First-principles data

crystal & case & theory & remark & result \\
\hline
Si0.5Ge0.5(100)-(2×1), with one H on each dimer atom & Zr atom (bonded to 4 Cl and H) of intact adsorbed ZrCl4, coverage 0.82 per nm² & PBEsol ΔSCF on r2SCAN+rVV10 geometries & not checked against measurements; one random arrangement of the alloy; less sure, as electrons probably drifted into a level that the hole pulls down; less sure for a transition metal in a compound & Zr 3d5/2 CLS relative to Zr coordinated to 4 Cl in an isolated ZrCl$_4$ molecule -2.10 eV \\
InCl$_3$ on a distorted clean cubic TaN(100) surface & non-dissociative adsorption, θ = 0.65 nm⁻² & r2SCAN+rVV10 & partly dissociated, with a bond stretched by over 18%; the thin slab distorts; the surface is metastable, as it has a lower form; at best metastable, as a reacted form is lower in r2SCAN+rVV10 & length of the shortest adsorbate-to-surface Cl-Ta bond 2.48 Å; largest change in In-Cl bond length on adsorption 0.556 Å \\
the reaction AlH(CH3)2Br* → AlH(CH3)2* + Br* on Al/Sc-terminated Al3Sc(111) & - & r2SCAN+rVV10//rev-vdW-DF2 & this method puts whole depositions too far uphill & reaction energy at infinite separation of the adsorbed species -0.24 eV \\
CH$_2$NC_ads on cobalt (0001) & - & rev-vdW-DF2 & this method missed its lab check & E$_{form}$ (ref. CH$_4$(g), NH$_3$(g), H$_2$(g)) 3.22 eV \\